Simulation summary

## an O vacancy near the interface of amorphous ZrO2 on amorphous Al2O3, 1.7 Å into the amorphous ZrO2 from interface 2, at a site bonded to 1 Al + 2 Zr
TASK results
remark: one site in one model; a nearby site is lower; a lower state of another sort isn't counted; includes a wider rearrangement of the stack; the carrier is trapped on other atoms nearby; not converged with the cell's size; a lower structure may be missing; the same calculation in HSE06 missed its lab check
defect level (+2/+1) above EV of a-ZrO2: 3.64 eV

## missing O atom near the interface of amorphous ZrO2 with amorphous SiO2, site in the amorphous ZrO2 film, 0.3 Å off interface 1, bonds to 1 silicon and 1 zirconium
TASK results
remark: one site in one model; a metastable level in HSE06; a lower structure may be missing; the same calculation in HSE06 missed its lab check
defect level (+2/+1) above EV of a-ZrO2: 4.00 eV